{"formula": "orthorhombic germanium monoselenide", "case": "O substitutional on Se", "xc": "hybrid DFT (HSE06)", "remark": "a charge may not be stable", "highest stable charge state [e]": 0.00, "minimum stable charge state [e]": -2}
{"formula": "clean Rh(111)", "case": "surface Rh atom (bonded to H and 9 Rh, and to Se of the adsorbate; 0.1 Å above the adsorbate-free surface's top heavy atom; one of 2 alike) beside reacted H2Se (split into Se (on Rh) and 2 × H (on Rh)), coverage 1.01 per nm²", "xc": "PBEsol ΔSCF on r2SCAN+rVV10 geometries", "remark": "its lab check passed, but had no case like this; other products may be lower", "Rh 3d5/2 XPS peak position on a Fermi-referenced binding-energy scale calibrated with one measured line [eV]": 307.04, "ΔBE(Rh 3d5/2) vs. the substrate peak [eV]": -0.17}
{"formula": "initially unpassivated, dimerized germanium (100) in the buckled p(2×2) structure, after adsorbing 12.5 bromine atoms per nm²", "case": "reaction Br(g) → Br(surface), 1.28 nm² cell", "xc": "r2SCAN+rVV10", "remark": "this method missed its lab check on metals; a rebuilt layer, which a real surface needn't reach", "integral reaction energy at this coverage, averaged from zero coverage [eV]": -2.66}
{"formula": "gallium zinc oxide (amorphous, 1 Ga per 5 Zn)", "case": "Zn atom (bonded to 4 O; 3.88 Å from the defect) at interstitial H (charge -1; as H on metal; nearest metals Zn at 1.6 Å, Zn at 2.7 Å, Zn at 2.8 Å, Zn at 3.0 Å and Zn at 3.2 Å)", "xc": "HSE06 on r2SCAN geometries", "remark": "such values missed their lab check; a learned potential made the glass; usually not the lowest form at this charge; includes a lasting rearrangement of the glass", "nuclear quadrupole coupling constant C_Q of ⁶⁷Zn [MHz]": 15.9}
{"formula": "F-doped amorphous In-Zn-O (one F_O, In:Zn = 1:1)", "case": "charge +1, as a fluoride ion, with F bonded to In at 2.15 Å, In at 2.19 Å, In at 2.50 Å, In at 2.54 Å", "xc": "DFT (r2SCAN)", "remark": "a learned potential made the glass", "largest harmonic vibrational wavenumber with only the defect atoms free to move [1/cm]": 431, "atoms-in-molecules (AIM) charge on that fluorine atom [e]": -0.81}
{"formula": "clean W(110)", "case": "reaction C2H3O2* → C2H3O* + O* at a full inhibitor layer of acetic acid (bound by AcOH → C2H3O2* + ½ H2; 7.4 per nm²), 1.48 nm² cell", "xc": "transition-state theory on rev-vdW-DF2//r2SCAN+rVV10", "remark": "r2SCAN+rVV10 missed its lab check on layers' densities and losses; faster ways of decomposing weren't searched; the loss may only thin the layer; the product can fall back, so it assumes a further step that takes 1 s; the products may lie far above their lowest places", "log10 of the net rate per site in s⁻¹ at 150 °C, ignoring competing reactions": -23.1, "log10 of the net rate per site in s⁻¹ at 250 °C, ignoring competing reactions": -18.7, "log10 of the net rate per site in s⁻¹ at 350 °C, ignoring competing reactions": -15.7, "log10 of the net rate per site in s⁻¹ at 450 °C, ignoring competing reactions": -13.5}
{"formula": "gaseous WOBr", "case": "name: bromooxotungsten", "xc": "B2GP-PLYP-D3(BJ)//ωB97X-D3(BJ)", "remark": "the doublet is spin-contaminated, so the true gap may differ much", "electronic energy difference E(doublet) − E(quartet) [eV]": 0.47}
{"formula": "surface-fluorinated bixbyite In2O3(111) (F coverage: 3.4 atoms/nm²)", "case": "ligand transfer F* + SiHCl(CH3)2 → Cl* + SiHF(CH3)2, which hands Cl to a top In atom (originally bonded to 3 O and 3 F), 1.78 nm² cell", "xc": "ωB97M-V//r2SCAN+rVV10", "remark": "not checked against measurements", "adsorption energy of the reactant in the initial state, negative when bound [eV]": -0.53, "reaction energy from the separated reactants to the separated products [eV]": -0.81, "energy of reaction from the isolated reactants to the adsorbed products, without desorption [eV]": -1.47, "E_des of the gaseous product [eV]": 0.66}
{"formula": "reaction dmap* + NH3* → Hdmap* + NH2* on Cu(111)", "case": "Hdmap: 1-dimethylamino-2-propanol, dmap: 1-dimethylamino-2-propoxide", "xc": "rev-vdW-DF2", "remark": "not checked against measurements", "ΔE_rxn (species adsorbed separately) [eV]": 0.84}
{"formula": "an O vacancy near the interface of amorphous Al2O3 on amorphous SiO2", "case": "1.2 Å into the amorphous Al2O3 from interface 1, total charge 0, reaction: the O vacancy + H2 → 2 H on its cations", "xc": "HSE06 + transition-state theory with a kT/h prefactor", "remark": "one path at one site in one model; not checked against measurements", "decadic logarithm of the forward rate constant in 1/s, corrected for zero-point energy, at 125 °C": 9.7, "decadic logarithm of the forward rate constant in 1/s, corrected for zero-point energy, at 400 °C": 11.2, "base-10 logarithm of the reverse rate constant (s⁻¹) including zero-point energy at 125 °C": -20.2, "base-10 logarithm of the reverse rate constant (s⁻¹) including zero-point energy at 400 °C": -6.4}
{"formula": "(0001) surface of β-Si3N4 with NH2 and NH coverages of 6.0 and 6.0 nm⁻²", "case": "N atom (in C4H12NSi; bonded to 2 C and Si) of the adsorbed product of the step N-H* + SiH2(NEt2)2 → N-SiH2(NEt2)* + HNEt2, coverage 0.67 per nm²", "xc": "r2SCAN on r2SCAN+rVV10 geometries", "remark": "the product may have lower forms", "Bader charge on N in the ground state [e]": -1.54, "Bader charge on core-ionised N, counting the hole's positive charge [e]": -1.33, "Bader electrons gained by the adsorbate upon core-hole creation (overestimates the charge transfer)": 0.12}
{"formula": "the aqueous cleavage of the Si-Si bond of SiH(SiH3)2-SiH3 (a cluster model of silicon) by NH2O⁻", "case": "3 further explicit waters, etchant at 1 mol/L, associative path", "xc": "DLPNO-CCSD(T)/CBS//B3LYP-D4 plus ωB97M-V/SMD solvation", "remark": "this method missed its lab check", "G(reactant complex) − G(separated reactants) at 25 °C [kJ/mol]": 30.0, "Gibbs free energy of the first transition state (Si-O bond formation) relative to the separated reactants at 25 °C [kJ/mol]": 34.2, "free energy of intermediate 1 (adduct) at 25 °C with respect to the separated reactants [kJ/mol]": 15.6, "ΔG(separated reactants → Int2) at 25 °C, with the bond cleaved and a new substituent on the central atom [kJ/mol]": 58.2, "relative Gibbs energy of TS3 at 25 °C (Si-O bond formation and H transfer, separated reactants = 0) [kJ/mol]": 82.0, "relative free energy of the product complex (PC) at 25 °C, with the sum of the isolated reactants set to zero [kJ/mol]": -44.8}
{"formula": "Σ51 (117)[1-10] symmetric tilt grain boundary in rock-salt MgO", "xc": "DFT-PBEsol", "remark": "not checked against measurements", "grain-boundary energy, γ_GB [J/m^2]": 1.938}
{"formula": "BOC(CH3)(CHC(CH3)(O))/Ru(10-15)", "xc": "r2SCAN+rVV10//rev-vdW-DF2", "remark": "the same calculation in rev-vdW-DF2 missed its lab check", "energy of formation from BH3(g), H2O(g), CH4(g) and H2(g) [eV]": 1.30}
{"formula": "α-cristobalite SiO2(101) slab with single (Q3) silanols at a coverage of 4.9 nm⁻²", "case": "N atom (in a molecule with no bond to the surface; bonded to 2 C and Si; accepting an H bond from O; one of 2 alike) of intact adsorbed SiH2(NEt2)2, coverage 0.61 per nm²", "xc": "HSE06 ΔSCF on r2SCAN+rVV10 geometries", "remark": "its lab check passed, but had no case like this", "BE(N 1s) relative to E_vac of the surface prior to adsorption (single-line experimental calibration) [eV]": 404.25}
{"formula": "BN (boron nitride)", "sg": "F-43m", "case": "antisite N on the B sublattice, in its lowest form at each charge", "xc": "hybrid DFT (HSE06)", "remark": "not checked against measurements", "(+1/0) thermodynamic transition level above the valence band edge [eV]": 2.82, "dε(+1/0)/dP, referenced to the VBM [meV/GPa]": 3, "shift per unit pressure of the (+1/0) trap depth measured from the conduction band edge, E_C − E_T [meV/GPa]": 1}